Computed values

a free neutral Zn atom, lowest spin-unrestricted state found by scalar-relativistic r²SCAN → net number of unpaired spins 0.00, highest occupied orbital energy -6.22 eV